DFT results

PBEsol ΔSCF on r²SCAN+rVV10 geometries predicts that an F atom (bonded to Hf of the surface) of reacted F2 (split into 2 × F (on Hf)) on F/a-HfO2 at 6.7 F atoms nm⁻² (adsorbed at a surface density of 0.84 × 10¹⁴ per cm²) (remark: not checked against measurements; one small patch, and a learned potential made the glass; the surface is metastable, as it has a lower form; other products may be lower) has a BE(F 1s) − BE(F 1s, F bonded to F in F2 gas) of -7.65 eV.